Calculated properties

rhombohedral Al4Zr2HfC6 [R-3m, no. 166] was studied in r²SCAN, where its elastic stiffness C11 equals 407 GPa, its elastic stiffness C12 equals 124 GPa, its elastic stiffness C13 equals 85.5 GPa, its elastic stiffness C33 equals 407 GPa, its elastic stiffness C44 equals 141 GPa and its elastic stiffness C14 equals -6.0 GPa.

cubic BaGe2S5 [Fd-3m, no. 227] was studied in r2SCAN+rVV10, where its elastic stiffness C11 equals 64.9 GPa, its elastic stiffness C12 equals 18.4 GPa and its elastic stiffness C44 equals 12.5 GPa.